Simulation summary

indium lead telluride (In₁₀Pb₃Te₃) (space group P4/mmm) was studied in r2SCAN+rVV10, where its mean atomic volume equals 29.2 A^3/atom.